Computed values

bare TiN(100), surface Ti atom (bonded to 5 N, and to C of the adsorbate; 0.1 Å below the adsorbate-free surface's top heavy atom) beside the adsorbed product of the step W(CO)6 → W(CO)5* + CO*, coverage 0.86 per nm² / PBEsol ΔSCF on r2SCAN+rVV10 geometries (remark: its lab check passed, but had no case like this; the program warned about the relaxation's electronic state; its calibration, in a metal, may not carry over; the product may have lower forms) / core-level Ti 2p3/2 binding energy (from the Fermi level, calibrated to one measured line) 454.66 eV
bare C54-TiSi2(001), surface Ti atom (bonded to 7 Si, and to N of the adsorbate; 0.2 Å above the adsorbate-free surface's top heavy atom) beside intact adsorbed ZrCp(NMe2)3, coverage 0.64 per nm² / r2SCAN ΔSCF on r2SCAN+rVV10 geometries (remark: its lab check passed, but had no case like this; the thin slab distorts; the surface is metastable, as it has a lower form; its calibration, in a metal, may not carry over; at best metastable, as a reacted form is lower) / core-level Ti 2p3/2 binding energy (from the Fermi level, calibrated to one measured line) 454.13 eV